First-principles data

PET-OMat-S (machine-learned potential) gives Ag1 Au2 Ca4 Pd1 in #166 a bulk modulus B of 47 GPa.

PBEsol gives the C1 Hf1 N1 Ti1 (110) surface in #123 (6.6 Å thick layer) a work function of 3.16 eV.

PBEsol gives neutral antisite cadmium on the phosphorus sublattice (next to 1 Ag, 3 Cd and 3 La) in Ag1 Cd1 La1 P2 in #156 (30-atom supercell, elemental reference states) a defect formation enthalpy ΔH$_{f}$ of 2.75 eV.

vdW-DF3-opt1 predicts that the (001) surface of Sc2TiO5 in Cmcm (20.0 Å film) has an EA of 4.18 eV.

PBEsol predicts that a neutral Cs vacancy in CsMnAs in P4/nmm (24-atom cell, from the pure elements) (remark: doubtful: this method may have relaxed the cell to another structure than the given one) has a defect formation enthalpy ΔH$_{f}$ of 1.14 eV.

mBEEF predicts that a neutral tantalum vacancy in Nb5 Ta2 in #12 (periodic cell with 28 atoms) has a near-Fermi-level density of states (DOS, window half-width ≈ 0.4 eV) of 1.318 states/eV per atom.

HSE06 predicts that the Al3 Ge2 Sc3 Zn1 (10$\bar{1}$0) surface in #189 (11.7 Å thick layer) has a work function of 3.31 eV.

WC gives the Nb4 Ti1 (100) surface in #12 (20.2 Å thick layer) a near-Fermi-level density of states (DOS, window half-width ≈ 0.2 eV) of 1.429 states/eV per atom.

HSE06 predicts that Mo2 Re1 Te8 V1 in #44 has a calculated widest band gap in the vicinity of the Fermi level of 0.901 eV and a calculated gap between the highest occupied and lowest unoccupied levels of 0.901 eV.

PET-MAD-S 1.6 (machine-learned potential) gives BaSr3Mg2S4Br4 in Amm2 (remark: doubtful: the cell and its end members may not have kept one structure) an energy of mixing ΔE$_{mix}$ (reference states: Ba$_{2}$MgS$_{2}$Br$_{2}$ and Sr$_{2}$MgS$_{2}$Br$_{2}$, both in space group I4/mmm) of 2.615 meV per atom.

HSE06 predicts that a neutral Si-on-Nb antisite (site 1 of 3) in Nb10Si6C in P-31m (34-atom cell, from the pure elements) (remark: doubtful: it includes the strain energy of another functional's geometry) has a defect formation enthalpy ΔH$_{f}$ of 1.93 eV.

SCAN predicts that Mg2La3Cd in Amm2 (remark: doubtful: it includes the strain energy of another functional's geometry) has an energy of mixing ΔE$_{mix}$ (reference states: MgLa$_{2}$ and MgCd$_{2}$, both in space group I4/mmm) of -70.83 meV per atom.

HSE06 gives the Ge1 Mg1 N2 (110) surface in #122 (6.6 Å thick layer) a mean nearest-neighbour distance of 1.855 Å, a distance between the top and bottom atomic planes of the slab of 5.274 Å and a min. internuclear distance of 1.732 Å.

PBEsol+DMFT gives beryllium at the magnesium position (site 1 of 2) in In1 Mg2 Mo1 O6 in #146 (substitution level 1/8) a largest long-lived d-shell local moment in the paramagnetic state of 0.890 Bohr magnetons and a maximum equal-time d-shell moment of 1.635 Bohr magnetons.

r2SCAN gives vanadium at the zinc position (site 2 of 4) in 8H-ZnS in #186 (substitution level 1/24) (remark: doubtful: the run may have ended in a false, metastable or unconverged electronic or spin state) an average bond length at the dopant site (4 nearest neighbors) of 2.385 Å.

r2SCAN predicts that the As1 Pt3 Y1 (100) surface in #107 (10.0 Å thick layer) has a work function of 4.01 eV.